crystal	symmetry	case	method	calculated band-gap energy [eV]
lutetium orthoniobate	P21	-	PBE0@PBE	5.56
Cu3AgO2	Cmce	(001) biaxial strain, ε = +1%	LDA	0.57